| Formula | Symmetry | Case | Method | Result | lab value |
|---|---|---|---|---|---|
| D022 titanium trialuminide | - | (110) face | r²SCAN | γ$_{surf}$ 1.88 J/m2 | - |
| ZnLiRbS$_{2}$ | I-4m2 | - | DD-r2SCANH with spin-orbit coupling | calculated E$_{g}$ 4.75 eV | - |
| KTa8C8 | I4/mmm | - | r²SCAN | elastic shear modulus 99 GPa; modulus of elasticity 254 GPa | - |
| Hf$_{15}$CaO$_{31}$ | P1 | (11-3) face | r²SCAN | γ$_{surf}$ 1.19 J/m2 | - |
| NpPt3 | P63/mmc | (0001) surface | GGA-PBEsol | γ$_{surf}$ 1.43 J/m2 | - |
| Hg$_{7}$Ti$_{6}$N$_{3}$ | R-3m | - | r²SCAN | mean atomic volume 16.8 Å^3/atom | - |
| Al$_{2}$Rb$_{3}$Si$_{2}$ | I4/mmm | - | r2SCAN+rVV10 | net magnetic moment μ 0.00 μB/atom | - |
| Cd$_{12}$Mg$_{17}$ | I-43m | (411) face | r²SCAN | γ$_{surf}$ 0.62 J/m2 | - |
| TlDy$_{15}$O$_{25}$ | P1 | - | HSEsol | mean atomic volume 14.3 Å^3/atom | - |
| Ni$_{4}$B$_{3}$ | C2/c | - | r²SCAN | ρ$_{calc}$ 7.60 g/cm^3; formation energy with respect to competing phases -16 meV atom⁻¹; cohesion energy 5.59 eV atom⁻¹; DOS at the Fermi level 0.39 per eV per atom | density 7.43 g/cm³ (monoclinic, theoretical density from lattice) |
| LaBa$_{3}$LiSi$_{2}$N$_{6}$ | Cc | - | r2SCANh | calculated minimum direct energy gap 2.45 eV; calculated energy gap including spin-orbit interaction 2.45 eV; ρ$_{calc}$ 5.09 g/cm^3; formation energy with respect to competing phases 43 meV atom⁻¹ | - |
| LaBaH$_{2}$OCl | P4/nmm | potassium at the barium position | derived from HSE06, and from the study of a defect (r2SCAN+rVV10, against HSE06's band edges) | distance from the dopant's acceptor transition level to the nearer of the VBM and CBM 2.05 eV | - |
| CrB$_{6}$O$_{12}$ | R-3 | - | r2SCAN+rVV10 | bulk modulus 28 GPa | - |
| Zn3(BO3)F3 | P63/m | - | r²SCAN | bulk modulus 125 GPa | - |
| GaLiSiTeS$_{3}$ | P1 | - | r²SCAN | net magnetic moment μ 0.00 μB/atom | - |
| CoNi3Ge2Si2 | Pmn21 | - | r²SCAN | elastic shear modulus 80 GPa; modulus of elasticity 209 GPa | - |